First-principles data

Crystal & Symmetry & Case & Method & Remark & Result \\
\hline
Ti2NbSn & Ama2 & - & r2SCAN+SOC & - & DOS near E$_{F}$ (about ±0.2 eV) 1.462 states/eV per atom \\
V$_{2}$AlYO$_{8}$ & I-4 & - & r²SCAN & without LO-TO splitting & highest optical phonon frequency at Γ 861 1/cm \\
HgSiF$_{6}$ & R-3 & - & vdW-DF2 & - & mean atomic volume 13 Å³/atom \\
GaPtNb & F-43m & - & GGA-PBEsol & - & mean atomic volume 18 Å³/atom \\
ZnCuSr$_{2}$O$_{4}$ & P4/mmm & fixed Ba$_{2}$CuZnO$_{4}$ cell & r²SCAN & without LO-TO splitting & highest optical phonon frequency at Γ 719 1/cm \\
AuSrBaP & F-43m & - & GGA-PBEsol & - & compression modulus 47 GPa \\
ZnNa$_{2}$SiS$_{4}$ & I-4 & - & r²SCAN & - & effective mass of electrons 0.31 m_0 \\
Cu$_{2}$ScLuO$_{2}$Te$_{2}$ & P4mm & fixed LuScCu$_{2}$O$_{2}$Se$_{2}$ cell & HSE & - & minimum optical phonon frequency ω$_{min}$ at the Γ point (imaginary modes negative) 75.44 1/cm \\